The zirconium–oxygen complex (Zr_Y–O_i) in cubic yttria (charge 0, spin 1/2, on the Y site with 6 O at a mean 2.28 Å, about C1 symmetry, nucleus: O with 1 Zr at 2.15 Å and 3 Y at 2.22 to 2.34 Å, 2.51 Å from the atom with the most spin) was studied in DD-PBE0 on HSE06 geometries (remark: this charge is never the stable one), where its isotropic part of the ¹⁷O hyperfine tensor equals -3.77 MHz, its anisotropic ¹⁷O hyperfine coupling constant b (A∥ = a + 2b) equals -3.37 MHz, its ¹⁷O quadrupolar coupling constant C_Q equals -1.78 MHz and its atomic spin population (Voronoi partitioning) equals 0.016 electrons. S-decorated O vacancy near the interface of amorphous Al2O3 on amorphous InGa3Zn2O8 (0.3 Å into the amorphous InGa3Zn2O8 from interface 1) was studied in HSE (remark: one site in one model; the glass itself may hold the carrier; the passivant doesn't stay bonded at the defect; includes a wider rearrangement of the stack; an unsure charge correction; its depth differs with its charge; this method missed its lab check), where its E_t − E_v (+6/0), a-InGa3Zn2O8 equals 2.05 eV. A Cl atom (in Cl4W; bonded to W, and to Co of the surface; one of 3 alike) of the adsorbed product of the step WCl5 → WCl4* + Cl* on bare Co(0001) surface (coverage 1.19 per nm²) was studied in PBEsol ΔSCF on r2SCAN+rVV10 geometries (remark: its lab check passed, but had no case like this; the program warned about the relaxation's electronic state; the product may have lower forms), where its BE(Cl 2p3/2) relative to the Fermi edge with single-line experimental calibration equals 198.75 eV. Within r²SCAN, an O atom (bonded to 2 Ga and 1 Zn; 3.84 Å from the defect) at an O vacancy (charge 0; the missing O was bonded to 1 Ga and 2 Zn; nearest metals Ga at 1.5 Å, Zn at 1.5 Å, Zn at 1.9 Å, Ga at 3.0 Å and Zn at 3.3 Å) in amorphous ternary oxide containing gallium and zinc in a mole ratio of 1 to 2 (remark: not checked against measurements; a learned potential made the glass; with the core hole its sign may differ) is found to have an O 1s BE shift (initial state only) vs. mean O BE of the defect-free film of -0.04 eV and an initial-state O 1s core-level binding energy shift relative to the same atom in the defect-free structure of -0.11 eV. Within r²SCAN, the chlorine–silicon complex (Cl_O–Si_Zr) in baddeleyite (zirconium dioxide) (charge +1, at a 3-fold site of O, C1 symmetry, atom: the defect's Si, with 5 O and 1 Cl as neighbours) is found to have a largest eigenvalue of the on-site force-constant matrix (all other atoms held fixed) of 28.7 eV/Å², a middle eigenvalue of the on-site force-constant matrix with all other atoms held fixed of 22.1 eV/Å² and a lowest eigenvalue of the single-atom Hessian (all other atoms frozen) of 20.5 eV/Å². the gas-phase dissociative electron attachment e⁻ + BMe2Ph → BMePh⁻ + CH3 was studied in PBE0-D3(BJ)//ωB97X-D3(BJ) (remark: not checked against measurements; a ground state's spin is unsure), where its 0 K thermochemical threshold energy equals 3.94 eV. Within r2SCAN+rVV10, the reaction O-H* + Ta(OEt)5 → O-Ta(OEt)4* + EtOH (first ligand exchange) on α-cristobalite SiO2(101) surface with 4.9 single silanol groups/nm² (1.63 nm² cell) (remark: charges from the smooth valence density) is found to have a net Bader charge of the reacting Ta at the TS of 2.94 e. the reaction Ir(cod)(Cp)* → Ir(cyclo[CCH2CH2CHCHCH2CH2CH])(Cp)* + H* on Ir(211) precovered with 1.6 (Cp) per nm² (1.82 nm² cell, cod: 1,5-cyclooctadiene) was studied in harmonic transition-state theory on optB88-vdW//rev-vdW-DF2 (remark: the same calculation in rev-vdW-DF2 missed its lab check on clean surfaces' barriers; an adsorbate's ring lies on the surface, and has nearly left its metal; the barrier may be far too high, as the path may not begin at the reactant's lowest pose; may be too fast, as any rise to the separated fragments isn't counted), where its 200 °C forward rate constant, log10(k/s⁻¹) equals 4.7, its 300 °C forward rate constant, log10(k/s⁻¹) equals 6.1 and its 400 °C forward rate constant, log10(k/s⁻¹) equals 7.2. Within r²SCAN, the 11 non-hydroxyl O atoms (those within 4 Å of the defect) at interstitial H (charge +1; as a hydroxyl; nearest metals Zn at 2.4 Å, Zn at 2.6 Å, In at 2.7 Å, In at 2.9 Å and In at 2.9 Å) in amorphous ternary oxide containing indium and zinc in a mole ratio of 2 to 1 (remark: not checked against measurements; a learned potential made the glass; without the cell's charged background, about 0.2 eV higher per unit of positive charge) is found to have a site-averaged initial-state O 1s CLBE shift relative to the same sites without the defect of 0.12 eV. Within HSE06+rVV10 on r2SCAN+rVV10 geometries, one Hf atom on a free-standing GaSe monolayer missing one Se atom from its upper face (remark: not checked against measurements; a trap on the path costs more to leave; from below, a trap on the path costs more to leave; the highest hop lies on one face, not in the crossing; assumes that the spin changes freely; leaving the opening costs more) is found to have an energy barrier for penetration through the sheet from above, measured from the landing site of 2.34 eV and a permeation barrier through the sheet from the lower side, relative to the adsorption site where the atom lands of 0.08 eV. the reaction Pt(acac)2(g) + 6 O2(g) → Pt(s) + 6 CO2(g) + 4 CO(g) + 7 H2(g) (acac: acetylacetonate) was studied in RPBE//rev-vdW-DF2 (remark: this method missed its lab check, putting depositions too far uphill), where its electronic contribution to the reaction energy equals -19.11 eV, its Gibbs free energy change at 200 °C for gaseous reactants and products each at 1 bar equals -26.87 eV, its Gibbs free energy change at 300 °C for gaseous reactants and products each at 1 bar equals -28.18 eV and its Gibbs free energy change at 400 °C for gaseous reactants and products each at 1 bar equals -29.50 eV. Within HSE06 on r2SCAN geometries, InGaZnO4 (R3m) containing 1.4×10²¹ cm⁻³ of La_In defects (11.1% of In sites) (crystal with Ga and Zn in separate layers, periodic array of neutral dopants, at the undoped r2SCAN lattice, no spin-orbit coupling) (remark: this method missed its lab check) is found to have a calculated bandgap shift upon doping, measured between the host-like band edges of 0.158 eV. Within harmonic transition-state theory on rev-vdW-DF2, the MoBr3–Br bond-breaking step MoBr4* → MoBr3* + Br* on Si-terminated Mo3Si(110) with 3.7 N(CH3)2 nm⁻² preadsorbed (1.35 nm² cell) (remark: this method missed its lab check on clean surfaces' barriers; the layer rearranges into a higher form than its reference, and a lower one may exist; the search may have missed a lower arrangement of the layer; any barrier to entering the layer is left out; may be too fast, as any rise to the separated fragments isn't counted) is found to have a common logarithm of the reaction probability per surface collision from the gas phase at 300 °C, layer blocking not included of 0.0. Within rev-vdW-DF2, SiH4 adsorbed on Si-terminated IrSi(011) (axes b < a < c) precovered with 2.5 CH2CHCH2 per nm² (1.57 nm² cell) (remark: this method missed its lab check on clean surfaces; an adsorbed state may be short-lived) is found to have a ΔE_ads relative to the clean surface (positive = weaker adsorption) of 0.00 eV. gaseous Cr(C6H6)(CO)3⁻ (doublet, anion of: (benzene)tricarbonylchromium) was studied in ωB97X-D3(BJ) (remark: the ion is at best metastable), where its q_Hirshfeld(Cr) equals 0.23 e, its Hirshfeld charge on the benzene ligand equals -0.45 e, its min. signed Hirshfeld charge on one CO ligand equals -0.27 e, its highest Hirshfeld charge on any carbonyl ligand equals -0.25 e, its Hirshfeld spin density on Cr equals 0.24 and its Hirshfeld spin population on the benzene ligand equals 0.81. an O vacancy occupied by a single H atom in amorphous In-Hf-Zn-O (In:Hf:Zn = 3:1:2) (12 sampled sites that can trap electrons, Fermi level at the conduction band minimum) was studied in r²SCAN (remark: a learned potential made the glass; not checked against measurements), where its share of sites most stable in charge state +1 equals 100 %. one Se atom on free-standing graphene with a trivacancy was studied in RPBE-D3(0) on r2SCAN+rVV10 geometries (remark: barely checked against measurements), where its atomic binding energy at the strongest binding site (free-atom reference, exothermic positive) equals 4.56 eV. Interstitial Zn in diamond-cubic Ge [Fd-3m] (at the measured lattice, charge +1, spin 1/2, about Td symmetry, nucleus: Ge with 4 Ge at 2.44 to 2.45 Å, 5.02 Å from the atom with the most spin, mean of 4 alike) was studied in HSE (remark: probably depends on the cell's size), where its atomic spin population (Voronoi partitioning) equals 0.055 electrons, its s-orbital spin population in the atom's PAW sphere equals 0.009 electrons and its local p-channel spin population (PAW-sphere projection) equals 0.028 electrons. An O atom (bonded to 3 Ga; 3.33 Å from the defect) at an O vacancy (charge +2; the missing O was bonded to 3 Ga; nearest metals Ga at 1.9 Å, Ga at 1.9 Å, Ga at 2.0 Å, Ga at 3.5 Å and Ga at 3.6 Å) in amorphous ternary oxide containing indium and gallium in a mole ratio of 1 to 5 was studied in HSE06 on r2SCAN geometries (remark: such values missed their lab check; a learned potential made the glass), where its ¹⁷O C_Q equals 5.44 MHz. The reaction La-O + HF → La-F + H-O of one molecule with one La-O bond in amorphous La2Hf2O7 (at one 2.43 Å bond picked for a low transition state, with the attacked La bonded to 5 O, and the leaving O to 1 Hf and 2 La at angles of 118° and 129° to the bond) was studied in PBE0-D3(BJ) on r2SCAN+rVV10 geometries (remark: a learned potential made the glass), where its calculated E_g (Γ point, unreacted cell without the molecule) equals 6.05 eV. a ferroelectric o-phase (Pca21) Hf0.5Zr0.5O2 (001) layer between two grounded Ti-terminated TiN (111) contacts (8 cation planes thick, ordered alloy, rock-salt TiN strained to fit the film, abrupt single-domain model, polarization counted from cubic fluorite, polarized from bottom to top, with one added O atom between cation planes 1 and 2 from the bottom, one per 79 Å², neutral cell, planes counted from the interface that the polarization points away from) was studied in r2SCAN+rVV10 (remark: not checked against measurements; the film became distorted at an interface), where its cation ⟨q_Bader⟩ in cation layer 1 equals 2.30 e, its cation ⟨q_Bader⟩ in cation layer 2 equals 2.66 e, its cation ⟨q_Bader⟩ in cation layer 3 equals 2.68 e, its cation ⟨q_Bader⟩ in cation layer 4 equals 2.67 e, its cation ⟨q_Bader⟩ in cation layer 5 equals 2.67 e and its cation ⟨q_Bader⟩ in cation layer 6 equals 2.65 e. Within DD-r2SCAN, the magnesium–vacancy complex (Mg_Hf–Vac_O) in HZO [Pc] (on the O site with 2 Hf + 1 Zr neighbours at a mean 2.11 Å, net spin 0 μB at charge 0 and 1 μB at charge -1) (remark: such barriers missed their lab check, and real ones can be far lower) is found to have a Marcus barrier for electron capture in charge state 0 of 0.03 eV. Within r2SCAN+rVV10, the reaction O-H* + O-B(OH)2* → (O)2B(OH)* + H2O (condensation; following O-H* + BCl3 → O-BCl2* + HCl and then O-BCl2* + H2O → O-BCl(OH)* + HCl and then O-BCl(OH)* + H2O → O-B(OH)2* + HCl; the grafted B is bonded to one O of the surface) on hydroxylated α-Al2O3(0001), with 15.3 bridging OH per nm² (1.37 nm² cell) is found to have a saddle-point distance R(H···O) of the bond formed in the reaction of 1.47 Å, a saddle-point distance R(B···O) of the bond formed in the reaction of 1.85 Å, a saddle-point distance R(O···H) of the bond broken in the reaction of 1.02 Å, a saddle-point distance R(B···O) of the bond broken in the reaction of 1.45 Å and a lower bound on the imaginary frequency of the transition state of 229 cm^-1. perovskite KTaO3:Nb (1 Nb_Ta per 8 f.u.) (stress-free, space group R3m, pseudocubic axes a ≤ b ≤ c) was studied in r2SCAN+rVV10 (remark: not checked against measurements; functionals disagree on whether it's polar; includes local shifts around the defects), where its average polar shift of Ta in the a direction equals 0.013 Å, its average polar displacement of Ta along b equals 0.013 Å and its mean Ta polar displacement ⟨u_c⟩ equals 0.013 Å. A Zn atom (bonded to 5 O; 2.53 Å from the defect) at interstitial H (charge -1; as a hydroxyl; nearest metals In at 2.3 Å, In at 2.5 Å, Zn at 2.5 Å, Zn at 2.6 Å and Zn at 2.7 Å) in amorphous 2:1:3 indium-gallium-zinc oxide was studied in r²SCAN (remark: not checked against measurements; a learned potential made the glass; metals trap two of the electrons, and in HSE06 such forms are almost never as stable as charge +1; without the cell's charged background, about 0.2 eV higher per unit of positive charge; with the core hole its sign may differ), where its Zn 1s BE shift (initial state only) vs. mean Zn BE of the defect-free film equals -0.23 eV and its initial-state Zn 1s core-level binding energy shift relative to the same atom in the defect-free structure equals -0.02 eV. Within DD-PBE0 on r2SCAN geometries, Ni_i in amorphous GeSe (Fermi level at mid-gap) (remark: not checked against measurements; a learned potential made the glass) is found to have an energetically favored charge state of 0.00 e. Within B3LYP-D4/C-PCM, the intermediate in the aqueous oxidation of the Ge-H bond of GeH(GeH3)(OH)-H (a cluster model of germanium) by H2O2 (3 further explicit waters, etchant at 1 mol/L, multistep oxidation; at this point: adduct) is found to have a d(Ge–H) for the bond to the leaving group of 1.539 Å. CH3I* on Al-terminated NiAl(100) was studied in r2SCAN+rVV10//rev-vdW-DF2 (remark: the same calculation in rev-vdW-DF2 missed its lab check on binding energies), where its adsorption Gibbs free energy ΔG_ads(T, p) at T = 200 °C and p = 10 Pa, harmonic approximation equals 0.34 eV, its adsorption Gibbs free energy ΔG_ads(T, p) at T = 300 °C and p = 10 Pa, harmonic approximation equals 0.55 eV and its adsorption Gibbs free energy ΔG_ads(T, p) at T = 400 °C and p = 10 Pa, harmonic approximation equals 0.76 eV. The germanium–lithium complex (Ge_Ga–Li_Ga) in wurtzite gallium(III) nitride [P63mc] (net spin 2 μB at charge +1 and 1 μB at charge 0) was studied in HSE (remark: such values missed their lab check), where its effective mode energy in charge state +1, one-dimensional +1/0 configuration coordinate equals 34 meV, its relaxation energy in charge state 0, from the equilibrium geometry of charge state +1 equals 0.66 eV, its Huang–Rhys S of the final charge state 0 after a vertical transition at the geometry of charge state +1 equals 13 and its effective mode energy in charge state 0, one-dimensional +1/0 configuration coordinate equals 44 meV. Within HSE06 (partly with r2SCAN force constants) + T-matrix and Boltzmann transport, Sn on Te's site in ZnTe [F-43m] (charge -2, no free-carrier scattering, 1e20 defects/cm³) (remark: the same calculation in r2SCAN missed its lab check on dopants that give free carriers; the defect's scattering is probably a little low; the change in the bonds probably reaches beyond the atoms calculated) is found to have a lattice thermal conductivity at room temperature with defect scattering from force-constant changes only of 13.1 W m⁻¹ K⁻¹. near-interface Ga_Hf in an a-HfO2/a-InGaZn4O7 stack (1.0 Å into the amorphous HfO2 from interface 1, at a site bonded to 7 O) was studied in HSE (remark: one site in one model), where its net spin polarization N↑ − N↓ in charge state +1 equals 0.00 μ_B, its d_min of the Ga atom (bond to O, q = +1) equals 1.899 Å and its partial charge of the gallium atom from intrinsic atomic orbitals, charge state +1 equals 1.04 e. An ordered alloy with Si on 1 of 8 P sites in InP [F-43m] (neutral In8P7Si cell of symmetry F-43m, in shear on (111) along [11-2], other stresses relaxed) was studied in GGA-PBEsol, where its τ_true at shear strain γ = 36.8% equals 3.63 GPa and its τ_true at shear strain γ = 38.5% equals 3.48 GPa.